First-principles data

Formula  Space group  System  Theory  Remark  net spin moment [μB/atom]
NiCo2Pd  P3m1  -  TM  -  1.12
YFeF6  Fm-3m  (001) surface plane, thickness t = 4.1 Å  HISS  -  0.62
Ta2VO6  P42/mnm  (100) surface, 9.5 Å film  sX-LDA  not the ground state  0.33
DyNiIn2  Cmcm  -  r2SCAN  -  1.25